{"compound": "ScRh6As4", "space_group": "P-6m2", "method": "r2SCAN meta-GGA", "avg. Bader charge (Sc) [e]": 1.68, "avg. Bader charge (Rh) [e]": -0.24, "avg. Bader charge (As) [e]": -0.06}